Calculated properties

Crystal; Symmetry; Case; Method; Remark; Energy of formation [eV]
Ta5VCN5; P3m1; neutral vacant Ta site (site 4 of 5), 48-atom cell, μi = μi(pure element); r2SCAN+rVV10; -; 4.2
GaAl3B2P6; C2; neutral vacant Al site (site 1 of 3), 36-atom cell, μi = μi(pure element); optB88-vdW; doubtful: it includes the strain energy of another functional's geometry; 3.5